When Sr2MgAu2 (space group Immm, #71) is calculated with r2SCAN meta-GGA, the plasma energy is 4.45 eV, the r.m.s. Fermi speed is 6.90 ×10⁵ m/s, the product of electrical resistivity ρ and carrier mean free path λ is 18.1 ×10⁻¹⁶ Ω m², the min. plasma freq. is 3.83 eV, the maximum Drude plasma frequency is 4.82 eV and the figure of merit ρλ along the optimal transport axis is 16.5 ×10⁻¹⁶ Ω m².
We ran r²SCAN+U on Ag3FeO4 (space group I-42m, #121) and found that its plasma energy is 1.92 eV, its r.m.s. Fermi speed is 2.01 ×10⁵ m/s, its product of electrical resistivity ρ and carrier mean free path λ is 30.0 ×10⁻¹⁶ Ω m², its min. plasma freq. is 1.83 eV, its maximum Drude plasma frequency is 2.10 eV and its figure of merit ρλ along the optimal transport axis is 25.9 ×10⁻¹⁶ Ω m².
When VNiIr (space group Cm, #8) is calculated with r2SCAN meta-GGA, the plasma energy is 3.03 eV, the r.m.s. Fermi speed is 2.46 ×10⁵ m/s, the product of electrical resistivity ρ and carrier mean free path λ is 14.5 ×10⁻¹⁶ Ω m², the min. plasma freq. is 2.58 eV, the maximum Drude plasma frequency is 3.41 eV and the figure of merit ρλ along the optimal transport axis is 11.9 ×10⁻¹⁶ Ω m².
When Mg3ZrCu8 (space group P3m1, #156) is calculated with r2SCAN meta-GGA, the plasma energy is 3.70 eV, the r.m.s. Fermi speed is 3.59 ×10⁵ m/s, the product of electrical resistivity ρ and carrier mean free path λ is 14.1 ×10⁻¹⁶ Ω m², the min. plasma freq. is 3.18 eV, the maximum Drude plasma frequency is 3.94 eV and the figure of merit ρλ along the optimal transport axis is 13.0 ×10⁻¹⁶ Ω m².
We ran r2SCAN meta-GGA on Ba5In2Sn (space group I4/mcm, #140) and found that its plasma energy is 1.63 eV, its r.m.s. Fermi speed is 3.08 ×10⁵ m/s, its product of electrical resistivity ρ and carrier mean free path λ is 61.5 ×10⁻¹⁶ Ω m², its min. plasma freq. is 0.94 eV, its maximum Drude plasma frequency is 1.88 eV and its figure of merit ρλ along the optimal transport axis is 46.4 ×10⁻¹⁶ Ω m².
When Ca3ScHf2As6 (space group C2/m, #12) is calculated with r2SCAN meta-GGA, the plasma energy is 2.73 eV, the r.m.s. Fermi speed is 5.63 ×10⁵ m/s, the product of electrical resistivity ρ and carrier mean free path λ is 38.9 ×10⁻¹⁶ Ω m², the min. plasma freq. is 2.11 eV, the maximum Drude plasma frequency is 3.00 eV and the figure of merit ρλ along the optimal transport axis is 31.9 ×10⁻¹⁶ Ω m².
When Zr2NiIr (space group Pmn21, #31) is calculated with r2SCAN meta-GGA, the plasma energy is 3.28 eV, the r.m.s. Fermi speed is 2.91 ×10⁵ m/s, the product of electrical resistivity ρ and carrier mean free path λ is 14.2 ×10⁻¹⁶ Ω m², the min. plasma freq. is 3.06 eV, the maximum Drude plasma frequency is 3.49 eV and the figure of merit ρλ along the optimal transport axis is 13.0 ×10⁻¹⁶ Ω m².
When RuIr4Ga5 (space group P4/mmm, #123) is calculated with r2SCAN meta-GGA, the plasma energy is 4.83 eV, the r.m.s. Fermi speed is 8.51 ×10⁵ m/s, the product of electrical resistivity ρ and carrier mean free path λ is 19.5 ×10⁻¹⁶ Ω m², the min. plasma freq. is 4.45 eV, the maximum Drude plasma frequency is 5.00 eV and the figure of merit ρλ along the optimal transport axis is 17.9 ×10⁻¹⁶ Ω m².